Calculated properties

Within r²SCAN, the (101) tetragonal Br4 Cl2 Ni1 Rb2 surface in I4/mmm (17.3 Å film) is found to have a mean nearest-neighbour distance of 2.586 Å, a slab thickness d between the centres of the outermost atoms of 14.65 Å and a shortest interatomic distance of 2.225 Å. Within HSE, the (100) perovskite CaHfS₃ surface (7.0 Å film) is found to have a mean nearest-neighbour distance of 2.472 Å, a slab thickness d between the centres of the outermost atoms of 5.911 Å and a shortest interatomic distance of 2.347 Å. the (110) orthorhombic As2 La4 S1 Te1 surface in Imma (6.1 Å film) was studied in r²SCAN, where its mean nearest-neighbour distance equals 2.983 Å, its slab thickness d between the centres of the outermost atoms equals 3.961 Å and its shortest interatomic distance equals 2.844 Å. the (10-11) rhombohedral Cu6 Pt1 surface in R-3 (12.9 Å film) was studied in r²SCAN, where its mean nearest-neighbour distance equals 2.493 Å, its slab thickness d between the centres of the outermost atoms equals 11.98 Å and its shortest interatomic distance equals 2.431 Å.